MACE-MPA-0 (machine-learned potential) predicts that a (100)-oriented Nb₆VPd surface (I4/mmm, no. 139) (11.4 Å thick film) has a surface energy σ of 1.97 J m-2.

SevenNet-0 (machine-learned potential) predicts that a (110)-oriented η-Mn₃N₂ surface (5.9 Å thick film) (remark: not the ground state) has a surface energy σ of 0.84 J m-2.

HSE12 predicts that the (001) surface of InTeS (P21/c) (13.2 Å film) (remark: doubtful: it includes the strain energy of another functional's geometry) has a surface energy σ of 0.17 J m-2.

PBEsol gives a (0001)-oriented TaSn₂ surface (P6₄22, no. 181) (9.8 Å thick film) a surface energy σ of 1.44 J m-2.

MACE-MPA-0 (machine-learned potential) gives the (110) surface of MoCu5 (P4/mmm) (9.0 Å film) a surface energy σ of 1.60 J m-2.

HSE06 predicts that a (110)-oriented CsLiPbSe₂ surface (C2/m, no. 12) (8.6 Å thick film) has a surface energy σ of 0.21 J m-2.

WC gives a (0001)-oriented Pd₃Zn₂Al₂ surface (R3̄m, no. 166) (20.4 Å thick film) (remark: doubtful: it includes the strain energy of another functional's geometry) a surface energy σ of 1.45 J m-2.

PBEsol predicts that a (112̄0)-oriented ordered Mg₀.₂₅Cd₀.₂₅Zn₀.₅Te surface (P3m1, no. 156) (8.8 Å thick film) has a surface energy σ of 0.25 J m-2.

PBEsol+U predicts that a (100)-oriented KLiCrO₄ surface (I4̄, no. 82) (13.8 Å thick film) (remark: doubtful: it includes the strain energy of another functional's geometry) has a surface energy σ of 0.26 J m-2.

r2SCAN+rVV10 gives a (101)-oriented Rh₄NiIn₅ surface (P4/mmm, no. 123) (9.2 Å thick film) a surface energy σ of 2.14 J m-2.

PET-OMat-S (machine-learned potential) predicts that a (100)-oriented CoGa₃ surface (P4₂/mnm, no. 136) (6.2 Å thick film) has a surface energy σ of 1.37 J m-2.

HSE06 predicts that a (110)-oriented W₂Pt₃Pd surface (Pmm2, no. 25) (4.5 Å thick film) (remark: doubtful: it includes the strain energy of another functional's geometry) has a surface energy σ of 2.10 J m-2.

r2SCAN gives the (110) surface of HfZr3Pd2 (P4mm) (4.7 Å film) a surface energy σ of 1.80 J m-2.

r2SCAN predicts that a (100)-oriented Ta₅Co surface (C2/m, no. 12) (4.8 Å thick film) (remark: doubtful: it includes the strain energy of another functional's geometry) has a surface energy σ of 2.93 J m-2.

SevenNet-l3i5 (machine-learned potential) predicts that a (110)-oriented HfNiGe surface (F4̄3m, no. 216) (6.1 Å thick film) has a surface energy σ of 1.57 J m-2.

PBEsol gives the (101) surface of LaPd4In2 (I4/mmm) (4.4 Å film) a surface energy σ of 1.19 J m-2.

PET-OMAD-S (machine-learned potential) gives the (11-20) surface of Cd2SSe (P3m1) (8.4 Å film) a surface energy σ of 0.32 J m-2.

mBEEF gives a (100)-oriented AuAg₄Al surface (Cmmm, no. 65) (7.8 Å thick film) (remark: doubtful: it includes the strain energy of another functional's geometry) a surface energy σ of 0.92 J m-2.

LDA gives a (110)-oriented LiTlSe₂ surface (I4̄2d, no. 122) (4.2 Å thick film) (remark: doubtful: it includes the strain energy of another functional's geometry) a surface energy σ of 0.40 J m-2.

PET-OMat-S (machine-learned potential) gives a (110)-oriented TiNiCuAl surface (F4̄3m, no. 216) (8.3 Å thick film) a surface energy σ of 1.84 J m-2.

PBEsol+D3(BJ) gives a (112̄0)-oriented SrAl₂As₂ surface (P6₃/mmc, no. 194) (8.0 Å thick film) (remark: doubtful: it includes the strain energy of another functional's geometry) a surface energy σ of 1.11 J m-2.

HSE06 predicts that a (110)-oriented Pd₇SnP₂ surface (Fmmm, no. 69) (5.9 Å thick film) (remark: doubtful: it includes the strain energy of another functional's geometry) has a surface energy σ of 1.08 J m-2.

PET-MAD-S 1.6 (machine-learned potential) predicts that the (110) surface of CsRbAuP (Ama2) (12.2 Å film) has a surface energy σ of 0.44 J m-2.

PBEsol gives a (101̄0)-oriented Co₅Ni surface (P6̄2m, no. 189) (3.7 Å thick film) a surface energy σ of 3.03 J m-2.

r2SCAN+SOC predicts that the (100) surface of LaIr2In2 (I4/mmm) (8.6 Å film) (remark: doubtful: it includes the strain energy of another functional's geometry) has a surface energy σ of 1.14 J m-2.

HSEsol predicts that a (112̄0)-oriented Mo₂CoNi₂Si₄ surface (P3̄m1, no. 164) (5.6 Å thick film) (remark: doubtful: it includes the strain energy of another functional's geometry) has a surface energy σ of 2.18 J m-2.

HISS gives a (100)-oriented NbRh₂Zn surface (I4/mmm, no. 139) (8.1 Å thick film) (remark: doubtful: it includes the strain energy of another functional's geometry) a surface energy σ of 2.63 J m-2.

r2SCAN predicts that the (11-20) surface of NaYSSe (R3m) (6.0 Å film) has a surface energy σ of 0.94 J m-2.

LDA gives a (100)-oriented Ca₂MoO₅ surface (C2, no. 5) (8.6 Å thick film) (remark: doubtful: it includes the strain energy of another functional's geometry) a surface energy σ of 1.11 J m-2.

BLYP gives the (101) surface of YPdAs2 (P4/nmm) (11.1 Å film) (remark: doubtful: it includes the strain energy of another functional's geometry) a surface energy σ of 0.55 J m-2.

PBEsol+SOC predicts that a (001)-oriented Co₄Ni surface (C2/m, no. 12) (10.5 Å thick film) has a surface energy σ of 3.10 J m-2.

r2SCAN+D4 gives a (0001)-oriented Sm-type Li surface (14.9 Å thick film) (remark: doubtful: it includes the strain energy of another functional's geometry) a surface energy σ of 0.56 J m-2.